DFT results

At the r²SCAN+U+rVV10 level, Cl<sub>2</sub>IW [Cmcm, No. 63] shows a density of 5.09 g/cm^3.
At the r²SCAN level, As<sub>3</sub>RbSi<sub>3</sub> [P2/m, No. 10] shows a bulk modulus K of 29 GPa.
According to r²SCAN+U+rVV10, MoCl2 [I4/mmm] has a magnetization M of 0.00 μB per atom.
At the HSE06 level, alpha-BaO<sub>8</sub>P<sub>2</sub>Zr [C2/m, No. 12] shows a formation energy of -2.99 eV/atom.
At the r²SCAN+U level, Cr2TiO5 [P-1] shows a volume per atom of 10.2 A^3/atom.
According to HSEsol, AcNaS<sub>2</sub> [I4<sub>1</sub>/amd, No. 141] has a formation energy of -2.02 eV/atom.
According to GGA-PBE, B2 IrAl [Pm-3m] has a bulk modulus K of 230 GPa.
According to HSE06, AuCs<sub>2</sub>I<sub>6</sub>Rh [Fm-3m, No. 225] has a computed bandgap of 0.00 eV.
According to r²SCAN+D4, C3H3S2I [P-1] has a volume per atom of 17.6 A^3/atom.
At the DD-RSH-CAM with spin-orbit coupling level, AtBaH [P4/nmm, No. 129] shows a computed minimum direct energy gap less the fundamental gap with the dielectric-dependent range-separated hybrid DD-RSH-CAM of 0.00 eV.
At the r²SCAN+rVV10 level, As<sub>2</sub>Gd<sub>3</sub>NaS<sub>2</sub> [R-3m, No. 166] shows a formation energy of -1.92 eV/atom.
At the r²SCAN level, As<sub>2</sub>CdSi [P-4m2, No. 115] shows a magnetization M of 0.00 μB per atom.
According to an optimally tuned hybrid (PBE-based, with a spin-orbit correction), K2NiF4-type Rb2MgF4 [I4/mmm] has a computed lowest direct band gap minus fundamental band gap from the optimally tuned hybrid of 0.10 eV.
At the r²SCAN level, BaLaLiO<sub>6</sub>W [I-4, No. 82] shows a volume per atom of 12.9 A^3/atom.
At the r²SCAN0 level, F<sub>6</sub>InSc [I4/m, No. 87] shows a computed bandgap of 9.79 eV.
According to r²SCAN+U, Fe<sub>2</sub>MoNa<sub>2</sub>O<sub>5</sub> [P2<sub>1</sub>, No. 4] has a volume per atom of 11.0 A^3/atom.
According to r²SCAN, RaTe [Fm-3m, No. 225] (spin polarisation off) has a computed bandgap of 2.25 eV.
According to r²SCAN, monoclinic Cl<sub>6</sub>K<sub>2</sub>Re has a largest atomic magnetic moment of 1.84 μB, a saturation magnetic polarisation J<sub>s</sub> of 0.00 T and a magnetic energy difference ΔE = E<sub>other</sub> − E<sub>FM</sub> (lowest-energy other order) of -9 meV per magnetic atom. Experimentally, Cl6K2Re (Fm-3m) has an ordered moment of 2.6 μB (for Re, neutron diffraction).
At the r²SCAN+rVV10 level, AgAuS [Cmcm, No. 63] shows a magnetization M of 0.00 μB per atom.
At the r²SCAN level, Li2CuAuO4 [P42/mnm] shows a magnetization M of 0.00 μB per atom.
At the r²SCAN level, AgHoSe<sub>2</sub> [P3m1, No. 156] shows a volume per atom of 26.1 A^3/atom.
At the r²SCAN level, U2O2Se [P-3m1] shows a magnetization M of 0.00 μB per atom.
At the GGA-PBE level, AuRb<sub>4</sub>Sn<sub>3</sub>Tl [Cc, No. 9] shows a volume per atom of 41.2 A^3/atom.
According to r²SCAN, Cl<sub>3</sub>KMn [Pnma, No. 62] has a density of 2.72 g/cm^3, an E<sub>hull</sub> (compound itself excluded from the hull) of -16 meV per atom and an E<sub>coh</sub> of 3.50 eV/atom. Measurements on Cl3KMn (tetragonal perovskite) find a density of 2.67 g/cm³ (flotation in toluene).
According to r²SCAN+U, Co<sub>2</sub>Mg<sub>2</sub>NiO<sub>5</sub> [P-1, No. 2] has a largest atomic magnetic moment of 2.62 μB, a saturation magnetic polarisation J<sub>s</sub> of 0.74 T and a magnetic energy difference ΔE = E<sub>other</sub> − E<sub>FM</sub> (lowest-energy other order) of -33 meV per magnetic atom.
At the r²SCAN+U level, O<sub>12</sub>V<sub>7</sub> [P-1, No. 2] shows a largest atomic magnetic moment of 1.52 μB and a magnetic energy difference ΔE = E<sub>other</sub> − E<sub>FM</sub> (lowest-energy other order) of 8 meV per magnetic atom.
According to r²SCAN, BaO<sub>13</sub>S<sub>4</sub> [C2/c, No. 15] has a formation energy of -1.61 eV/atom.
At the r²SCAN level, K2MgPdF6 [Pmma] shows a volume per atom of 14.3 A^3/atom.
According to r²SCAN, LaMnSbSi [I4/mmm, No. 139] has a volume per atom of 24.0 A^3/atom.
At the r²SCAN+D4 level, AsCl<sub>3</sub>O<sub>2</sub> [P2<sub>1</sub>, No. 4] shows a magnetization M of 0.00 μB per atom.
At the r²SCAN+rVV10 level, BaC<sub>2</sub>HgO<sub>6</sub> [R-3, No. 148] shows a computed bandgap of 2.58 eV.
At the r²SCAN level, Co3Pt [Pmmn] shows a density of 12.87 g/cm^3, an E<sub>hull</sub> (compound itself excluded from the hull) of 21 meV per atom, an E<sub>coh</sub> of 5.06 eV/atom and a N(E<sub>F</sub>) of 0.51 per eV per atom.